{"compound": "ZnNi12O6(OH)10F4", "space_group": "Cm, monoclinic", "method": "r²SCAN+U", "remark": "the magnetic order is undecided", "largest atomic magnetic moment [μB]": 1.75, "μ_0M_s [T]": 0.13, "energetic preference for ferromagnetism over the lowest-lying alternative ordering [meV per magnetic atom]": -52}
{"compound": "CsAcO2", "space_group": "P6_3/mmc, hexagonal", "method": "r²SCAN+rVV10", "ρ [g/cm3]": 7.26, "decomposition energy ΔE_d (compound minus competing phases) [meV/atom]": -68, "atomisation energy per atom [eV atom⁻¹]": 5.38}
{"compound": "Ba4Al5SiAsO12", "space_group": "I-4, tetragonal", "system": "N_O", "method": "r²SCAN, against HSE06's band edges", "dopant acceptor level above the VBM [eV]": 0.72, "deepest defect level measured from the nearest band edge [eV]": 0.72}
{"compound": "chernovite (yttrium arsenate)", "method": "r²SCAN", "formation energy [eV atom⁻¹]": -2.6}
{"compound": "Mg3SeS2", "space_group": "Immm, orthorhombic", "method": "HSE06", "computed smallest direct gap [eV]": 3.24}
{"compound": "Ca3Pd2C12", "space_group": "P6/mmm", "method": "r²SCAN", "ρ [g/cm3]": 3.77, "decomposition energy ΔE_d (compound minus competing phases) [meV/atom]": 31, "atomisation energy per atom [eV atom⁻¹]": 6.40, "density of states at the Fermi level [per eV per atom]": 0.30}
{"compound": "Lu3YO6", "space_group": "Ia-3, cubic", "method": "r²SCAN", "total magnetic moment per atom [Bohr magnetons per atom]": 0.0}
{"compound": "Sr4SiTeSe", "space_group": "Cc, monoclinic", "method": "r²SCAN+rVV10", "total magnetic moment per atom [Bohr magnetons per atom]": 0.0}
{"compound": "Hg2Zn2Sn3GeP8", "space_group": "P-4, tetragonal", "method": "r²SCAN+rVV10", "formation energy [eV atom⁻¹]": -0.1}
{"compound": "AgNiVO4", "space_group": "R-3, rhombohedral", "method": "HSE06", "computed smallest direct gap [eV]": 3.67, "computed band gap in the presence of spin-orbit coupling [eV]": 3.65}
{"compound": "Bi2Ti2O7", "space_group": "Ima2", "method": "G₀W₀@r²SCAN (with r²SCAN's spin-orbit coupling added)", "computed min. direct gap (G0W0, incl. SOC) [eV]": 4.07, "lowest direct bandgap relative to the fundamental bandgap (one-shot GW with spin-orbit interaction) [eV]": 0.33}
{"compound": "Rb2LiSc5Ta2W6O32", "space_group": "P2, monoclinic", "method": "HSE06", "average volume per atom [A^3/atom]": 13}
{"compound": "Sr3AlSb3", "space_group": "Cmce", "method": "r²SCAN+rVV10", "average volume per atom [A^3/atom]": 34}
{"compound": "Os2GeSi2", "space_group": "Pbcn, orthorhombic", "method": "PBEsol", "ρ [g/cm3]": 11.81, "decomposition energy ΔE_d (compound minus competing phases) [meV/atom]": 30}
{"compound": "TlYS2(10-14)", "space_group": "R-3m, rhombohedral", "method": "HSE06, as a correction to r²SCAN+rVV10", "ionisation energy calculated with HSE06 [eV]": 4.47, "electron affinity χ calculated with HSE06 [eV]": 2.42}
{"compound": "Ba3Ca4H12Cl2", "space_group": "P-6, hexagonal", "method": "r²SCAN", "ρ [g/cm3]": 3.23, "decomposition energy ΔE_d (compound minus competing phases) [meV/atom]": 56, "atomisation energy per atom [eV atom⁻¹]": 3.10}